[r2SCAN+rVV10] SrTiO3 in the amorphous state, reaction Sr-O + NH3 → Sr-NH2 + H-O of one molecule with one Sr-O bond, at one 2.61 Å bond picked for a low product, with the attacked Sr bonded to 8 O, and the leaving O to 1 Ti and 3 Sr at angles of 87°, 104° and 159° to the bond, in the product (remark: a learned potential made the glass; other bonds change too; the attacked bond doesn't fully break): internuclear distance r between the attacked strontium and the leaving oxygen = 2.70 angstrom, internuclear distance r between the attacked strontium and the nitrogen of the attacking molecule = 3.10 angstrom, d(N_molecule–H_transferred) = 2.83 angstrom, O···H distance (leaving atom to transferred atom) = 0.97 angstrom